DFT results

* MoRhCu (Imm2, orthorhombic): HSE06 formation energy per atom -0.03 eV/atom